DFT results

| Compound | System | Functional | Result |
|---|---|---|---|
| periclase (magnesia) | Feᵢ center, charge state +3, 5 unpaired electrons | DFT-PBEsol | radial distance R of the 4 nearest O atoms from Fe 1.82 angstrom; stretching force constant between iron and each of its 4 nearest oxygen atoms 16.6 eV/Å²; radial distance R of the 4 nearest Mg atoms from Fe 2.30 angstrom; stretching force constant between iron and each of its 4 nearest magnesium atoms 9.1 eV/Å² |
| corundum (aluminium oxide) | Fe_Al center, charge state +1, 2 unpaired electrons | DFT-r2SCAN | minimum iron–oxygen separation r_min 1.85 angstrom; radial force constant of the shortest Fe–O pair 8.7 eV/Å²; 2nd shortest Fe-O interatomic distance around Fe 1.87 angstrom; radial Fe–O force constant k_r (2nd closest neighbouring O atom) 6.8 eV/Å²; d(Fe–O) for the 3rd nearest O atom 1.88 angstrom; spring constant for stretching between iron and the 3rd closest oxygen atom 8.9 eV/Å² |